Relaxed structures from a DFT study of SnS2 (P-3m1); 1T polytype, in tension along [2-1-10]

They can include metastable forms, forms that only their symmetry keeps from distorting, and reference structures, such as a clean host or a free molecule. Many lattices were held, and may come from another functional.

The crystal (SnS2), relaxed in r2SCAN+rVV10 with its tensile strain held at 1% and its other strains free:
{"group": "C2/m", "cell": {"a": 6.33, "b": 3.699, "c": 5.942, "beta": 90.06}, "sites": [["S", "4i", 0.1668, 0.5, 0.2456], ["Sn", "2a", 0, 0, 0]]}

The crystal (SnS2), relaxed in r2SCAN+rVV10 with its tensile strain held at 2.5% and its other strains free:
{"group": "C2/m", "cell": {"a": 6.305, "b": 3.754, "c": 5.912, "beta": 90.15}, "sites": [["S", "4i", 0.167, 0.5, 0.2456], ["Sn", "2a", 0, 0, 0]]}

The crystal (SnS2), relaxed in r2SCAN+rVV10 with its tensile strain held at 5% and its other strains free:
{"group": "C2/m", "cell": {"a": 6.266, "b": 3.846, "c": 5.854, "beta": 90.2}, "sites": [["S", "4i", 0.1673, 0.5, 0.2462], ["Sn", "2a", 0, 0, 0]]}

The crystal (SnS2), relaxed in r2SCAN+rVV10 with its tensile strain held at 7.5% and its other strains free:
{"group": "C2/m", "cell": {"a": 6.227, "b": 3.938, "c": 5.797, "beta": 90.16}, "sites": [["S", "4i", 0.1674, 0.5, 0.2466], ["Sn", "2a", 0, 0, 0]]}

The crystal (SnS2), relaxed in r2SCAN+rVV10 with its tensile strain held at 10% and its other strains free:
{"group": "C2/m", "cell": {"a": 6.186, "b": 4.029, "c": 5.74, "beta": 90.01}, "sites": [["S", "4i", 0.1675, 0.5, 0.2472], ["Sn", "2a", 0, 0, 0]]}

The crystal (SnS2), relaxed in r2SCAN+rVV10 with its tensile strain held at 12.5% and its other strains free:
{"group": "C2/m", "cell": {"a": 6.149, "b": 4.121, "c": 5.699, "beta": 90.21}, "sites": [["S", "4i", 0.1672, 0.5, 0.7528], ["Sn", "2a", 0, 0, 0]]}

The crystal (SnS2), relaxed in r2SCAN+rVV10 with its tensile strain held at 15% and its other strains free:
{"group": "C2/m", "cell": {"a": 6.114, "b": 4.212, "c": 5.64, "beta": 90.45}, "sites": [["S", "4i", 0.1667, 0.5, 0.7519], ["Sn", "2a", 0, 0, 0]]}

The crystal (SnS2), relaxed in r2SCAN+rVV10 with its tensile strain held at 17.5% and its other strains free:
{"group": "C2/m", "cell": {"a": 6.081, "b": 4.304, "c": 5.565, "beta": 90.58}, "sites": [["S", "4i", 0.1663, 0.5, 0.7503], ["Sn", "2a", 0, 0, 0]]}

The crystal (SnS2), relaxed in r2SCAN+rVV10 with its tensile strain held at 20% and its other strains free:
{"group": "C2/m", "cell": {"a": 6.048, "b": 4.395, "c": 5.511, "beta": 90.87}, "sites": [["S", "4i", 0.1658, 0.5, 0.7494], ["Sn", "2a", 0, 0, 0]]}

The crystal (SnS2), relaxed in r2SCAN+rVV10 with its tensile strain held at 22.5% and its other strains free:
{"group": "C2/m", "cell": {"a": 6.021, "b": 4.487, "c": 5.454, "beta": 90.98}, "sites": [["S", "4i", 0.1656, 0.5, 0.7484], ["Sn", "2a", 0, 0, 0]]}

The crystal (SnS2), relaxed in r2SCAN+rVV10 with its tensile strain held at 25% and its other strains free:
{"group": "C2/m", "cell": {"a": 5.994, "b": 4.578, "c": 5.385, "beta": 91.15}, "sites": [["S", "4i", 0.1655, 0.5, 0.7467], ["Sn", "2a", 0, 0, 0]]}

The crystal (SnS2), relaxed in r2SCAN+rVV10 with its tensile strain held at 27.5% and its other strains free:
{"group": "C2/m", "cell": {"a": 5.969, "b": 4.67, "c": 5.325, "beta": 91.26}, "sites": [["S", "4i", 0.1653, 0.5, 0.7453], ["Sn", "2a", 0, 0, 0]]}

The crystal (SnS2), relaxed in r2SCAN+rVV10 with its tensile strain held at 32.5% and its other strains free:
{"group": "C2/m", "cell": {"a": 5.932, "b": 4.853, "c": 5.201, "beta": 91.36}, "sites": [["S", "4i", 0.1655, 0.5, 0.742], ["Sn", "2a", 0, 0, 0]]}

The crystal (SnS2), relaxed in r2SCAN+rVV10 with its tensile strain held at 35% and its other strains free:
{"group": "C2/m", "cell": {"a": 5.918, "b": 4.945, "c": 5.125, "beta": 91.4}, "sites": [["S", "4i", 0.166, 0.5, 0.7398], ["Sn", "2a", 0, 0, 0]]}

The crystal (SnS2), relaxed in r2SCAN+rVV10 with its tensile strain held at 30% and its other strains free:
{"group": "C2/m", "cell": {"a": 5.95, "b": 4.762, "c": 5.265, "beta": 91.34}, "sites": [["S", "4i", 0.1654, 0.5, 0.7437], ["Sn", "2a", 0, 0, 0]]}

The crystal (SnS2), relaxed in rev-vdW-DF2 with its tensile strain held at 1% and its other strains free:
{"group": "C2/m", "cell": {"a": 6.373, "b": 3.724, "c": 5.865, "beta": 90.06}, "sites": [["S", "4i", 0.1667, 0.5, 0.252], ["Sn", "2a", 0, 0, 0]]}

The crystal (SnS2), relaxed in rev-vdW-DF2 with its tensile strain held at 2.5% and its other strains free:
{"group": "C2/m", "cell": {"a": 6.351, "b": 3.78, "c": 5.829, "beta": 90.14}, "sites": [["S", "4i", 0.1669, 0.5, 0.2523], ["Sn", "2a", 0, 0, 0]]}

The crystal (SnS2), relaxed in rev-vdW-DF2 with its tensile strain held at 5% and its other strains free:
{"group": "C2/m", "cell": {"a": 6.314, "b": 3.872, "c": 5.761, "beta": 90.19}, "sites": [["S", "4i", 0.1669, 0.5, 0.2533], ["Sn", "2a", 0, 0, 0]]}

The crystal (SnS2), relaxed in rev-vdW-DF2 with its tensile strain held at 7.5% and its other strains free:
{"group": "C2/m", "cell": {"a": 6.277, "b": 3.964, "c": 5.696, "beta": 90.03}, "sites": [["S", "4i", 0.1665, 0.5, 0.2541], ["Sn", "2a", 0, 0, 0]]}

The crystal (SnS2), relaxed in rev-vdW-DF2 with its tensile strain held at 10% and its other strains free:
{"group": "C2/m", "cell": {"a": 6.24, "b": 4.056, "c": 5.636, "beta": 90.36}, "sites": [["S", "4i", 0.1655, 0.5, 0.7451], ["Sn", "2a", 0, 0, 0]]}

The crystal (SnS2), relaxed in rev-vdW-DF2 with its tensile strain held at 12.5% and its other strains free:
{"group": "C2/m", "cell": {"a": 6.207, "b": 4.148, "c": 5.565, "beta": 90.72}, "sites": [["S", "4i", 0.1644, 0.5, 0.7438], ["Sn", "2a", 0, 0, 0]]}

The crystal (SnS2), relaxed in rev-vdW-DF2 with its tensile strain held at 15% and its other strains free:
{"group": "C2/m", "cell": {"a": 6.176, "b": 4.241, "c": 5.486, "beta": 90.98}, "sites": [["S", "4i", 0.1633, 0.5, 0.742], ["Sn", "2a", 0, 0, 0]]}

The crystal (SnS2), relaxed in rev-vdW-DF2 with its tensile strain held at 17.5% and its other strains free:
{"group": "C2/m", "cell": {"a": 6.145, "b": 4.333, "c": 5.411, "beta": 91.37}, "sites": [["S", "4i", 0.162, 0.5, 0.7403], ["Sn", "2a", 0, 0, 0]]}

The crystal (SnS2), relaxed in rev-vdW-DF2 with its tensile strain held at 20% and its other strains free:
{"group": "C2/m", "cell": {"a": 6.119, "b": 4.425, "c": 5.334, "beta": 91.55}, "sites": [["S", "4i", 0.1608, 0.5, 0.7384], ["Sn", "2a", 0, 0, 0]]}

The crystal (SnS2), relaxed in rev-vdW-DF2 with its tensile strain held at 22.5% and its other strains free:
{"group": "C2/m", "cell": {"a": 6.092, "b": 4.517, "c": 5.259, "beta": 91.85}, "sites": [["S", "4i", 0.1594, 0.5, 0.7366], ["Sn", "2a", 0, 0, 0]]}

The crystal (SnS2), relaxed in rev-vdW-DF2 with its tensile strain held at 25% and its other strains free:
{"group": "C2/m", "cell": {"a": 6.074, "b": 4.609, "c": 5.181, "beta": 92.13}, "sites": [["S", "4i", 0.1578, 0.5, 0.7345], ["Sn", "2a", 0, 0, 0]]}

The crystal (SnS2), relaxed in rev-vdW-DF2 with its tensile strain held at 30% and its other strains free:
{"group": "C2/m", "cell": {"a": 6.067, "b": 4.794, "c": 4.997, "beta": 92.91}, "sites": [["S", "4i", 0.1539, 0.5, 0.7289], ["Sn", "2a", 0, 0, 0]]}

The crystal (SnS2), relaxed in rev-vdW-DF2 with its tensile strain held at 32.5% and its other strains free:
{"group": "C2/m", "cell": {"a": 6.072, "b": 4.886, "c": 4.879, "beta": 92.92}, "sites": [["S", "4i", 0.1524, 0.5, 0.7247], ["Sn", "2a", 0, 0, 0]]}

The crystal (SnS2), relaxed in rev-vdW-DF2 with its tensile strain held at 35% and its other strains free:
{"group": "C2/m", "cell": {"a": 6.227, "b": 4.978, "c": 4.429, "beta": 91.1}, "sites": [["S", "4i", 0.1484, 0.5, 0.7006], ["Sn", "2a", 0, 0, 0]]}

The crystal (SnS2), relaxed in rev-vdW-DF2 with its tensile strain held at 27.5% and its other strains free:
{"group": "C2/m", "cell": {"a": 6.068, "b": 4.701, "c": 5.089, "beta": 92.59}, "sites": [["S", "4i", 0.1558, 0.5, 0.7317], ["Sn", "2a", 0, 0, 0]]}

The crystal (SnS2), relaxed in optB88-vdW with its tensile strain held at 1% and its other strains free:
{"group": "C2/m", "cell": {"a": 6.411, "b": 3.747, "c": 5.89, "beta": 90.05}, "sites": [["S", "4i", 0.1667, 0.5, 0.2512], ["Sn", "2a", 0, 0, 0]]}

The crystal (SnS2), relaxed in optB88-vdW with its tensile strain held at 2.5% and its other strains free:
{"group": "C2/m", "cell": {"a": 6.389, "b": 3.803, "c": 5.854, "beta": 90.11}, "sites": [["S", "4i", 0.1669, 0.5, 0.2515], ["Sn", "2a", 0, 0, 0]]}

The crystal (SnS2), relaxed in optB88-vdW with its tensile strain held at 5% and its other strains free:
{"group": "C2/m", "cell": {"a": 6.352, "b": 3.896, "c": 5.787, "beta": 90.11}, "sites": [["S", "4i", 0.167, 0.5, 0.2524], ["Sn", "2a", 0, 0, 0]]}

The crystal (SnS2), relaxed in optB88-vdW with its tensile strain held at 7.5% and its other strains free:
{"group": "C2/m", "cell": {"a": 6.314, "b": 3.988, "c": 5.719, "beta": 90.03}, "sites": [["S", "4i", 0.1668, 0.5, 0.7465], ["Sn", "2a", 0, 0, 0]]}

The crystal (SnS2), relaxed in optB88-vdW with its tensile strain held at 10% and its other strains free:
{"group": "C2/m", "cell": {"a": 6.277, "b": 4.081, "c": 5.664, "beta": 90.36}, "sites": [["S", "4i", 0.166, 0.5, 0.746], ["Sn", "2a", 0, 0, 0]]}

The crystal (SnS2), relaxed in optB88-vdW with its tensile strain held at 12.5% and its other strains free:
{"group": "C2/m", "cell": {"a": 6.244, "b": 4.174, "c": 5.602, "beta": 90.84}, "sites": [["S", "4i", 0.1647, 0.5, 0.745], ["Sn", "2a", 0, 0, 0]]}

The crystal (SnS2), relaxed in optB88-vdW with its tensile strain held at 15% and its other strains free:
{"group": "C2/m", "cell": {"a": 6.213, "b": 4.267, "c": 5.529, "beta": 91.31}, "sites": [["S", "4i", 0.1631, 0.5, 0.7435], ["Sn", "2a", 0, 0, 0]]}

The crystal (SnS2), relaxed in optB88-vdW with its tensile strain held at 17.5% and its other strains free:
{"group": "C2/m", "cell": {"a": 6.183, "b": 4.36, "c": 5.46, "beta": 91.73}, "sites": [["S", "4i", 0.1617, 0.5, 0.742], ["Sn", "2a", 0, 0, 0]]}

The crystal (SnS2), relaxed in optB88-vdW with its tensile strain held at 20% and its other strains free:
{"group": "C2/m", "cell": {"a": 6.158, "b": 4.452, "c": 5.387, "beta": 91.97}, "sites": [["S", "4i", 0.1606, 0.5, 0.7402], ["Sn", "2a", 0, 0, 0]]}

The crystal (SnS2), relaxed in optB88-vdW with its tensile strain held at 22.5% and its other strains free:
{"group": "C2/m", "cell": {"a": 6.133, "b": 4.545, "c": 5.313, "beta": 92.18}, "sites": [["S", "4i", 0.1597, 0.5, 0.7384], ["Sn", "2a", 0, 0, 0]]}

The crystal (SnS2), relaxed in optB88-vdW with its tensile strain held at 25% and its other strains free:
{"group": "C2/m", "cell": {"a": 6.113, "b": 4.638, "c": 5.242, "beta": 92.47}, "sites": [["S", "4i", 0.1583, 0.5, 0.7367], ["Sn", "2a", 0, 0, 0]]}

The crystal (SnS2), relaxed in optB88-vdW with its tensile strain held at 30% and its other strains free:
{"group": "C2/m", "cell": {"a": 6.108, "b": 4.823, "c": 5.077, "beta": 93.67}, "sites": [["S", "4i", 0.1531, 0.5, 0.7317], ["Sn", "2a", 0, 0, 0]]}

The crystal (SnS2), relaxed in optB88-vdW with its tensile strain held at 32.5% and its other strains free:
{"group": "C2/m", "cell": {"a": 6.106, "b": 4.916, "c": 4.991, "beta": 93.92}, "sites": [["S", "4i", 0.1513, 0.5, 0.7289], ["Sn", "2a", 0, 0, 0]]}

The crystal (SnS2), relaxed in optB88-vdW with its tensile strain held at 35% and its other strains free:
{"group": "C2/m", "cell": {"a": 6.108, "b": 5.009, "c": 4.889, "beta": 93.85}, "sites": [["S", "4i", 0.15, 0.5, 0.7254], ["Sn", "2a", 0, 0, 0]]}

The crystal (SnS2), relaxed in optB88-vdW with its tensile strain held at 27.5% and its other strains free:
{"group": "C2/m", "cell": {"a": 6.107, "b": 4.731, "c": 5.16, "beta": 93.12}, "sites": [["S", "4i", 0.1557, 0.5, 0.7343], ["Sn", "2a", 0, 0, 0]]}
